{"formula": "Ce₂N₆PuSr₃", "sg": "#12", "xc": "HSE", "calculated least direct gap [eV]": 1.45}
{"formula": "Ba₂Cu₂F₁₂Ga", "sg": "#2", "xc": "HSE", "calculated least direct gap [eV]": 0.88}